Simulation summary

•N≡Ga3 dangling bond with an added F, near the interface of HfO2 on GaN(0001), 1.2 Å deep in GaN, interface 2, N-face (000-1) GaN/HfO2 by HSE06 (remark: one site in one model; shallow levels aren't counted; a lower structure may be missing; the passivant also bonds to other atoms; the passivant doesn't stay bonded at the defect; the defect moves or rebonds away from this site; its depth differs with its charge) → stable charge state q at EF = EV (GaN) 0.00 e, q (EF at GaN CBM) -2 e
β-Si3N4(0001) with 6.0 NH2 and 6.0 NH per nm², reaction Ga-N-H* + BCl3 → Ga-N-BCl2* + HCl (next cycle's ligand exchange; following N-H* + GaMe3 → N-GaMe2* + CH4 and then N-GaMe2* + NH3 → N-GaMe(NH2)* + CH4 and then N-GaMe(NH2)* + NH3 → N-Ga(NH2)2* + CH4; the grafted Ga is bonded to one N and one NH2 of the surface), 1.50 nm² cell by RPBE//r²SCAN+rVV10 (remark: r2SCAN+rVV10 missed its lab check on barriers) → reaction barrier with respect to the adsorbed initial state 0.90 eV, transition-state energy relative to the separated reactants -0.37 eV, reverse barrier from the adsorbed products 0.06 eV, overall Ea (max. rise from any state to a later state, incl. desorption) 0.90 eV
O3 on the bare 4H-SiC(11-20) surface, adsorbed as the whole molecule, 0.93 per square nanometre by r²SCAN+rVV10 (remark: this method missed its lab check; at best metastable, as a reacted form is lower in r2SCAN+rVV10) → E_slab+ads − E_slab − E_ads,free -4.51 eV
decomposition of adsorbed Ir(CH2CHCH2)(CH2CHCH) to adsorbed Ir(CH2CHCH2) and adsorbed CH2CHCH on the Ir(100) surface by optB88-vdW//rev-vdW-DF2 (remark: the same calculation in rev-vdW-DF2 missed its lab check) → forward activation barrier from the adsorbed reactant 0.38 eV
ZnF2(110), reaction Zn(CH3COO)2* → Zn vacancy + Zn(CH3COO)2(g) at a top Zn atom (originally bonded to 5 F), 1.65 nm² cell by rev-vdW-DF2//r²SCAN+rVV10 (remark: not checked against measurements; a state may be metastable) → energy to desorb the etch product 3.49 eV
HfZrO4 (P-1), Pb on Zr's site, an ordered alloy by DD-RSH-CAM → nearest-neighbour Pb–O distance, charge state 0 2.09 Å, lead displacement from the lattice site in the 0 charge state 0.04 Å, nearest-neighbour Pb–O distance, charge state -2 2.24 Å, lead displacement from the lattice site in the -2 charge state 0.12 Å
CaTiO3-based perovskite alloy with 1 Sr on the Ca sublattice and 1 Zr on the Ti sublattice per 8 formula units, space group P1, single quasi-random configuration, relaxed stress-free cell, referred to pseudocubic axes a ≤ b ≤ c by PBEsol (remark: not checked against measurements; the perovskite cell's tilts and polarity may come from its cation order; the cell is polar, so this may be a frozen ferroelectric's response; includes local shifts around the defects) → ionic polarization calculated from formal charges 8.4 μC/cm2
excess oxygen atom in a-Ta2N, averaged over the simulated samples by r²SCAN (remark: not checked against measurements; the glass itself settled at a site, which makes this unsure; a most stable site has a host atom moved to another place, and a lower one may have been missed; a cell of the glass isn't fully settled; the settled glass's own saddles weren't calculated, which makes the barrier unsure; a learned potential made the glass) → ΔZPE of the diffusion activation energy 0.00 eV
hydroxylated wurtzite ZnO(10-10) (OH_t 3.0 nm⁻², OH_br 3.0 nm⁻², H2O 3.0 nm⁻²), Cl atom (in Cl3Zr; bonded to Zr; accepting an H bond from O; one of 3 alike) of the adsorbed product of the step O-H* + ZrCl4 → O-ZrCl3* + HCl, adsorbed at an areal density of 0.75/nm² by r²SCAN+rVV10 (remark: the product may have lower forms) → interatomic distance between bonded Cl and Zr atoms 2.49 Å, hydrogen-bond distance to the H of the donor O–H group 2.32 Å, height along the surface normal, measured from the adsorbate-free slab's topmost heavy atom 1.0 Å
elementary step cyclo[CH2CH2CH2CH2CHCH]* → cyclo[CH2CH2CH2CHCHCH]* + H* on the Pt(111) surface by rev-vdW-DF2 → dTS(C-H), breaking bond 1.54 Å, ν‡ (magnitude of the imaginary frequency, fixed slab) 746 cm^-1, Bader charge on the adsorbate in the transition state (net) 0.25 e, ZPE correction to the forward barrier -0.17 eV
amorphous HfO2 surface at a coverage of 6.7 OH per nm², surface Hf atom (bonded to 7 O; 2.6 Å below the adsorbate-free surface's top heavy atom) beside intact adsorbed Ta(NMe2)5, adsorbed at an areal density of 0.84/nm² by PBEsol ΔSCF on r²SCAN+rVV10 geometries (remark: its lab check passed, but had no case like this; one small patch, and a learned potential made the glass; its calibration, in a metal, may not carry over; a bond of the surface opens; less sure for a transition metal in a compound) → Hf 4f7/2 BE (vs. E_vac of the adsorbate-free surface, one-point calibration to experiment) 20.65 eV
reaction AlH(CH3)2* → Al(CH3)2* + H* on Al-terminated γ-TiAl(110) precovered with 4.4 N(CH3)2 per nm², 1.37 nm² surface supercell by RPBE//rev-vdW-DF2 (remark: the layer rearranges into a higher form than its reference, and a lower one may exist) → reverse reaction barrier with respect to separately adsorbed products 1.14 eV, transition-state level on the energy profile, with the gas-phase reactant as zero 0.84 eV, change in apparent activation energy relative to the clean surface, both measured from the gas phase 1.65 eV
diffusion of the pair of substitutional Zr and a vacancy on Al sites along the Σ3 (111)[1-10] symmetric tilt grain boundary in CsCl-type IrAl by PBEsol (remark: not checked against measurements) → migration activation energy Ea,m parallel to [1-10] 2.07 eV, migration activation energy Ea,m parallel to [11-2] 2.07 eV, minimum migration barrier over directions, relative to the bulk value -1.21 eV, migration barrier in the easiest direction minus the bulk's, plus the segregation energy -1.71 eV
a Si dangling bond (backed by three C) near the interface of SiO2 on 4H-SiC(11-20), 0.8 Å into the 4H-SiC from interface 1, total charge 0, reaction: Si-H + H2O → Si-OH + H2 by RPBE (remark: one path at one site in one model; more than one step, with one saddle converged; the products have a lower arrangement; not checked against measurements) → Ea,rev 0.30 eV
alpha-alumina, (Zr_Al + Ca_Al) complex, charge -1, spin 1/2, about C3 symmetry, nucleus: Zr with 6 O at 2.07 to 2.14 Å, part of the defect and with the most spin by r²SCAN on HSE06 geometries (remark: hardly checked against measurements for such a metal; much of the isotropic part may be the PAW potential's error; the isotropic part is numerically unsure by about 3 MHz; the orbital term is left out, and may be large; the isotropic part lacks core polarization; in a test radical the isotropic part was over 25% off the all-electron value) → ⁹¹Zr isotropic hyperfine coupling constant 56.8 MHz
amorphous Ga-Zn oxide (Ga:Zn = 5:1), O atom (bonded to 3 Ga and 1 Zn; to 2 Ga and 1 Zn without the defect; 2.07 Å from the defect) at an O vacancy (charge +2; the missing O was bonded to 3 Ga; nearest metals Ga at 2.0 Å, Ga at 2.1 Å, Ga at 2.7 Å, Ga at 2.9 Å and Ga at 3.3 Å) by LAK on r²SCAN geometries (remark: such values missed their lab check; a learned potential made the glass; includes a lasting rearrangement of the glass) → ¹⁷O quadrupole coupling constant (C_Q) 4.81 MHz
bare TiN(100), N atom (in C9H24N3Zr; bonded to 2 C and Zr) of the adsorbed product of the step Zr(NEtMe)4 → Zr(NEtMe)3* + NEtMe*, coverage 0.86 per nm² by r²SCAN ΔSCF on r²SCAN+rVV10 geometries (remark: not checked against measurements; the product may have lower forms) → initial-state part of the N 1s shift (relative to N bonded to 2 C and Zr in gaseous Zr(NEtMe)4, after adding the adsorbate-free surface's work function) 0.62 eV
adsorbate-free α-quartz SiO2(0001) slab capped by siloxane linkages, reaction Ta(NMe2)5 → Ta(NMe2)4* + NMe2* (dissociative adsorption), 1.44 nm² surface cell by HSE06-D3(BJ)//r²SCAN+rVV10 (remark: r2SCAN+rVV10 missed its lab check on barriers; may be largely strain) → reaction barrier with respect to the adsorbed initial state 3.59 eV, transition-state energy relative to the separated reactants 2.75 eV, overall Ea (max. rise from any state to a later state) 3.59 eV
amorphous In-Ga-Zn oxide (In:Ga:Zn = 1:3:2), O atom (bonded to 1 In, 2 Ga and 1 Zn; to 1 In and 2 Ga without the defect; 3.30 Å from the defect) at an O vacancy (charge +2; the missing O was bonded to 1 In and 2 Ga; nearest metals Ga at 2.4 Å, In at 2.5 Å, Ga at 2.5 Å, Zn at 2.9 Å and Zn at 3.3 Å) by HSE06 on r²SCAN geometries (remark: such values missed their lab check; a learned potential made the glass) → ¹⁷O quadrupole coupling constant (C_Q) -3.07 MHz
atomic Si adsorbed on Ni-terminated δ-Ni2Si(100) (axes b < a < c) precovered with 15.3 Si per nm², 1.05 nm² surface supercell by r²SCAN+rVV10//rev-vdW-DF2 (remark: the same calculation in rev-vdW-DF2 missed its lab check on clean surfaces) → formation energy with SiH4(g) and H2(g) as reference states 0.13 eV
amorphous indium gallium zinc oxide with an atomic ratio of In:Ga:Zn = 2:1:3, Ga atom (with a share of the trapped electrons; neighbours O at 1.86, 1.88 and 1.94 Å; nearest metal Zn at 2.53 Å; 1.56 Å from the defect) at an O vacancy (charge 0; the missing O was bonded to 1 Ga and 3 Zn; nearest metals Ga at 1.6 Å, Zn at 1.7 Å, Zn at 1.9 Å, Zn at 2.4 Å and Zn at 3.4 Å) by r²SCAN ΔSCF (remark: not checked against measurements; a learned potential made the glass) → Ga 2p BE shift vs. mean Ga BE of the defect-free film -0.55 eV
F-43m phase of BAs with Si-for-As substitution at 6.25% of the As positions (doping level 2.3×10²¹ cm⁻³), periodic neutral impurities, r2SCAN lattice of the undoped host, spin-orbit coupling neglected by TASK on r²SCAN geometries (remark: not checked against measurements) → Fermi level depth below the valence band maximum (undoped host, rigid-band approximation, same hole concentration) 0.669 eV, density of states at EF with the host bands unperturbed and EF shifted to give the same hole concentration 5.8e+21 per eV per cm³
Ga(C2H4)(C2H5)2 + HBr abstraction channel of the gas-phase Br + Ga(C2H5)3 reaction by transition-state theory with Eckart tunneling on PW6B95-D3(BJ)//ωB97X-D3(BJ) (remark: the pair may be trapped as a complex) → log10 of the high-pressure-limit rate constant (cm³ molecule⁻¹ s⁻¹) at 100 °C -11.6, log10 of the high-pressure-limit rate constant (cm³ molecule⁻¹ s⁻¹) at 200 °C -11.7, log10 of the high-pressure-limit rate constant (cm³ molecule⁻¹ s⁻¹) at 300 °C -11.7, log10 of the high-pressure-limit rate constant (cm³ molecule⁻¹ s⁻¹) at 400 °C -11.6
H-covered Ru(10-10) at a coverage of 17.4 H atoms/nm², starting from the clean surface, surface unit cell of 0.92 nm² by r²SCAN+rVV10 (remark: r2SCAN+rVV10's magnetism here may be an artefact) → average Bader charge, before surface modification, on surface Ru atoms that receive 2 added H -0.03 e, avg. Bader partial charge, surface Ru carrying 2 added H, after modification 0.15 e, starting mean length of the surviving Ru–Ru back bonds at surface Ru to which 2 added H will be bonded 2.642 Å, mean d(Ru–Ru) of intact back bonds, post-modification, surface Ru with 2 added H 2.647 Å